Compound  Symmetry  Case  Functional  Remark  Result
Al4As3Sb  Pmm2  -0.5% biaxial strain in the (001) plane  GFN1-xTB (tight binding)  -  energy relative to the unstrained cell 0.257 meV/atom; mean in-plane stress, positive in tension -0.377 GPa
MgHg2ZnSe4  R3m  -  r²SCAN+D3(BJ)-ATM  -  hole mass (harmonic mean over directions) 0.149 m_e
Cs2BeO2  I4/mmm  -  SCAN+rVV10  -  volume 23.7 Å³ per atom
beryllium sulfide  P-3m1  -  optB86b-vdW  without LO-TO splitting  highest zone-center phonon 584 cm⁻¹